Calculated properties

1. Si_Al substitutional defect at the coincidence-site interface of Al3Sc(111) and Ta-terminated WC-structured TaN(0001), 1 solute per 0.87 nm², 1:4 surface unit cell match, twist angle 0°, TaN strain -1.6% and -1.6%: r²SCAN (remark: not checked against measurements; an idealized interface, with no sites tried inside the TaN; the host has moments that may be an artifact; the conductor would break within itself first) free surface segregation energy, bulk Al3Sc substitutional site → Al3Sc fracture surface (negative when surface-bound) -0.55 eV
2. S substituting for Al at the coincidence interface of Al3Sc(111) with Si-terminated 3C-SiC(111), 1 solute per 1.16 nm², 4:13 surface unit cell match, twist angle 13.9°, SiC strain 4.1% and 4.1%: r²SCAN (remark: not checked against measurements; an idealized interface, with no sites tried inside the SiC; the conductor would break within itself first; includes a transfer of charge that parted faces wouldn't have) surface segregation energy from a substitutional site in bulk Al3Sc to the SiC fracture surface (negative if favorable) -1.58 eV
3. Sc substituting for Al at the coincidence interface of Al3Sc(111) with N-terminated TiN(111), one antisite atom per 0.87 nm², matched at 1:4 surface cells, rotated by 0°, TiN strained by -3.4% and -3.4%: r²SCAN (remark: not checked against measurements; an idealized interface, with no sites tried inside the TiN; the conductor would break within itself first) free-surface segregation energy from a substitutional site in bulk Al3Sc (negative if bound) (antisite atom on the TiN fracture surface) -4.97 eV
4. Cl incorporated on an interfacial Sc lattice site in a commensurate Al3Sc(111)/Ru(0001) heterostructure, one impurity atom per 0.87 nm², near-coincidence match of 3:13 surface cells, in-plane rotation 16.1°, misfit accommodated by straining the ruthenium 2.7% and 2.7%: r²SCAN (remark: not checked against measurements; an idealized interface, with no sites tried inside the Ru; the conductor would break within itself first) free-surface segregation energy from a substitutional site in bulk Al3Sc (negative if bound) (solute on the Ru fracture surface) -3.33 eV
5. silicon substituted for aluminum at the coincidence interface of Al3Sc(111) and oxygen-terminated alpha-quartz SiO2(0001), 1 solute per 0.87 nm², 3:4 surface unit cell match, twist angle 30°, SiO2 strain 1.7% and 1.7%: r²SCAN (remark: not checked against measurements; an idealized interface, with no sites tried inside the SiO2; the partner has distorted; a lower structure may exist; the conductor would break within itself first; the fracture surfaces are metastable; the bare oxygen-rich face may have a lower form) free surface segregation energy, bulk Al3Sc substitutional site → Al3Sc fracture surface (negative when surface-bound) -0.58 eV
6. Cl substituting for Al at the metastable form of the coincidence interface of Al3Sc(111) with N-terminated wurtzite AlN(000-1), 1 solute per 1.16 nm², 4:13 surface unit cell match, twist angle 13.9°, AlN strain 3.2% and 3.2%: r²SCAN (remark: not checked against measurements; an idealized interface, with no sites tried inside the AlN; the clean interface may be only metastable; the fracture surfaces are metastable; the conductor would break within itself first; includes a transfer of charge that parted faces wouldn't have) surface segregation energy from a substitutional site in bulk Al3Sc to the AlN fracture surface (negative if favorable) -2.13 eV